transition-state theory on ωB97M-V//r2SCAN+rVV10 gives the reaction O-H* + Hf(NEtMe)4 → O-Hf(NEtMe)3* + HNEtMe (first ligand exchange) on OH-terminated amorphous SiO2 (4.1 OH/nm²) (surface cell area 1.45 nm²) (remark: r2SCAN+rVV10 missed its lab check on barriers; a barrierless path may exist; a lower path may exist; one patch of a glass that a learned potential made) a log10 of the rate constant in s⁻¹ from the adsorbed state at 100 °C of 10.6, a log10 of the rate constant in s⁻¹ from the adsorbed state at 200 °C of 11.0, a log10 of the rate constant in s⁻¹ from the adsorbed state at 300 °C of 11.3 and a log10 of the rate constant in s⁻¹ from the adsorbed state at 400 °C of 11.5.
DFT-r2SCAN gives an interstitial Mo atom in a-SiOₓ (x = 1.5) (in charge state +1, mean value across supercells) (remark: not checked against measurements; the glass is a bond-switching model; an electronic state is unsure; a saddle is unconfirmed) an overall barrier to travel 10 Å from the most stable position of 1.94 eV.
scalar-relativistic r2SCAN gives an isolated Br⁰–La⁰ atom pair (lowest electronic state identified) an E(next) − E(lowest) for the electron configurations found at R = 2 Å of 0.07 eV, an E(next) − E(lowest) for the electron configurations found at R = 2.2 Å of 0.20 eV and an E(next) − E(lowest) for the electron configurations found at R = 2.4 Å of 0.37 eV.
DFT-HSE06 gives near-interface oxygen vacancy in a-Al2O3/a-InGaZnO4 (4-coordinated site (all Al) in amorphous Al2O3, 4.3 Å away from interface 1) (remark: one site in one model) a total spin moment in charge state +2 of 0.00 μB and a minimum aluminum–aluminum separation across the vacancy in the +2 charge state of 3.07 Å.
ωB97M-V//r2SCAN+rVV10 predicts that the reaction Si-H* + HfCl4 → Si-HfCl3* + HCl (ligand exchange on a hydrogen-ended surface) on H-terminated Si(111) with one H per top-layer Si atom (surface cell area 1.15 nm²) (remark: not checked against measurements) has an adsorption energy of the reactant before it reacts (negative values mean binding) of -0.44 eV, an energy change on going from the separated reactants to the separated products of 1.41 eV, an E(adsorbed products) − E(separated reactants), before desorption of 1.35 eV and an energy cost of desorbing the gaseous product from the surface of 0.06 eV.
HISS predicts that H interstitial in amorphous In-Ga-O (In:Ga = 1:1) (180-atom supercell, sample 7) (remark: a learned potential made the glass; the activation energy is too high, to judge by measurements) has a long-range E_m from the lowest-energy site in the +1 charge state of 1.90 eV.
HSE06 on r2SCAN geometries predicts that vacancy-mediated migration of copper in TiC (Fm-3m, No. 225) (substitutional on the Ti site, paired with V_Ti) (remark: not checked against measurements; a lower path may be missing; activation energies built on it missed their lab check) has an upper bound on the migration barrier for three-dimensional diffusion of 4.57 eV.
optB88-vdW//rev-vdW-DF2 gives the reaction Al(CH3)3Cl* + MoO2Cl* → Al(CH3)2Cl* + MoO2(CH3)Cl* on Mo(110) (remark: the same calculation in rev-vdW-DF2 missed its lab check; a pose with a barely broken bond is lower; a lower minimum lies just before the saddle; only an estimate, as no saddle converged; further bonds break past the saddle) an activation energy relative to the separately adsorbed reactants of 0.52 eV.
r2SCAN+rVV10 predicts that the band of the antisymmetric Si-N stretch of NH bonded to two Si (one mode per cell) at the reacting site before the step N-H* + Hf(NEtMe)4 → N-Hf(NEtMe)3* + HNEtMe on (0001)-oriented β-Si3N4 with 6.0 NH2 and 6.0 NH surface species per nm² (1.5 nm² supercell) has an avg. bond length (stretching bonds) of 1.709 Å and a longitudinal interatomic force constant (Cartesian IFC) of the bond of 20.4 eV/Å².
transition-state theory with Eckart tunneling on PBE0-D3(BJ)//ωB97X-D3(BJ) predicts that the gas-phase ligand exchange SiF4 + Al(C2H5)3 → SiF3CH2CH3 + Al(C2H5)2F (remark: not checked against measurements) has a log₁₀ of the second-order rate constant (cm³ molecule⁻¹ s⁻¹) in the infinite-pressure limit at 100 °C of -19.9, a log₁₀ of the second-order rate constant (cm³ molecule⁻¹ s⁻¹) in the infinite-pressure limit at 200 °C of -18.9, a log₁₀ of the second-order rate constant (cm³ molecule⁻¹ s⁻¹) in the infinite-pressure limit at 300 °C of -18.2 and a log₁₀ of the second-order rate constant (cm³ molecule⁻¹ s⁻¹) in the infinite-pressure limit at 400 °C of -17.7.
PBE0-D3(BJ) gives the gas-phase reaction GaCp → Ga + Cp a Ga-C internuclear distance to the outgoing ligand in the undissociated reactant of 2.418 Å, an overall Wiberg-Mayer bond order between the leaving ligand and the rest of the complex of 1.29, a Bader charge of the leaving ligand in the reactant of -0.50 e and a D_e (frozen fragment geometries) of 381 kJ mol⁻¹.
PBEsol on r2SCAN+rVV10 geometries gives a freestanding (111)-oriented film of cubic HfO2 (P-43m, 5 cation layers thick) (at +3% biaxial strain, bare, held to its symmetry) (remark: not checked against measurements; keeps its phase only while its symmetry is held) a surface formation energy (mean of both faces, relative to the equally strained crystal) of 1.41 J m-2, an energy above the unstrained bulk P21/c phase of 618.7 meV per cation and a vacuum-level shift on going from the negatively to the positively polarised face of 0.06 eV.